Simulation summary

1. LaIn2AlSe6 (space group C2/c): r2SCAN+rVV10 ΔHf -1.09 eV/atom
2. thorium heptaphosphide (ThP₇) (space group P2₁2₁2₁, no. 19): DFT (r2SCAN) ΔHf -0.46 eV/atom
3. AgMgIrF6 (space group P-31c): DFT (r2SCAN) ΔHf -2.20 eV/atom
4. Ti₅Ga₂As (space group Amm2, no. 38): DFT (r2SCAN) ΔHf -0.68 eV/atom
5. SrMgAu₂ (space group Pnma, no. 62): DFT (r2SCAN) ΔHf -0.72 eV/atom
6. CsBiMgBr6 (space group P312): r2SCAN+rVV10 ΔHf -1.39 eV/atom
7. Gd₃MnB₇ (space group Cmcm, no. 63): DFT (r2SCAN) ΔHf -0.56 eV/atom
8. RbPbMnCl5 (space group C2/c): r2SCAN+U+rVV10 ΔHf -1.64 eV/atom
9. Ca₃CuAg₂ (space group Pnma, no. 62): DFT (r2SCAN) ΔHf -0.23 eV/atom
10. Ca₃Ni₂Ga₃ (space group Cmcm, no. 63): DFT (r2SCAN) ΔHf -0.45 eV/atom
11. C₇H₆BFO₂ (space group P1̄, no. 2): r2SCAN+rVV10 ΔHf -0.52 eV/atom
12. Sc₄InC₂S (space group P6̄m2, no. 187): DFT (r2SCAN) ΔHf -1.11 eV/atom
13. WCuAl₂ (space group Cmmm, no. 65): DFT (r2SCAN) ΔHf -0.08 eV/atom
14. CeCo₁₂B₆ (space group R3̄m, no. 166): DFT (r2SCAN) ΔHf -0.26 eV/atom
15. La4Pd5Au2 (space group P2/m): DFT (r2SCAN) ΔHf -0.88 eV/atom
16. Zr₃OsCu (space group Cmcm, no. 63): DFT (r2SCAN) ΔHf -0.31 eV/atom
17. Ti₂Ni₂Zn (space group Immm, no. 71): DFT (r2SCAN) ΔHf -0.33 eV/atom
18. SrAu₄Ga (space group Cmcm, no. 63): DFT (r2SCAN) ΔHf -0.44 eV/atom
19. NaBiCd₂Cl₈ (space group P2/m, no. 10): r2SCAN+rVV10 ΔHf -1.46 eV/atom
20. Rb₃BaMg₂Cl₉ (space group P3̄m1, no. 164): r2SCAN+rVV10 ΔHf -2.39 eV/atom
21. Nb₂NiAu (space group P4/mmm, no. 123): DFT (r2SCAN) ΔHf -0.13 eV/atom
22. TcCl2F2 (space group Immm): r2SCAN+rVV10 ΔHf -1.65 eV/atom
23. Cs₃GdO₃ (space group C2/m, no. 12): r2SCAN+rVV10 ΔHf -2.11 eV/atom
24. scheelite-type sodium bismuth double tungstate (space group I4̄, no. 82): DFT (r2SCAN) ΔHf -2.16 eV/atom
25. Ti₅P₂ (space group C2/c, no. 15): DFT (r2SCAN) ΔHf -0.94 eV/atom
26. MoNi₃Pt₄ (space group I4/mmm, no. 139): DFT (r2SCAN) ΔHf -0.16 eV/atom
27. trimagnesium diantimonide (Mg₃Sb₂) (space group Fdd2, no. 43): r2SCAN+rVV10 ΔHf -0.39 eV/atom [measured: Mg3Sb2 (hexagonal, P-3m1): formation enthalpy -300 kJ/mol, or -0.6219 eV/atom (298 K)]
28. NaAu(CN₃S₂)₂·3H₂O (space group P1̄, no. 2): r2SCAN+rVV10 ΔHf -0.33 eV/atom
29. Sc₃Ru₄Sn (space group R3̄m, no. 166): DFT (r2SCAN) ΔHf -0.55 eV/atom
30. Ca₂Rh₃IrSb₄ (space group P4̄m2, no. 115): DFT (r2SCAN) ΔHf -0.68 eV/atom
31. K₇BaY₂B₁₅O₃₀ (space group R32, no. 155): DFT (r2SCAN) ΔHf -2.73 eV/atom
32. Sc₂Ni₃Zn (space group P6₃/mmc, no. 194): DFT (r2SCAN) ΔHf -0.48 eV/atom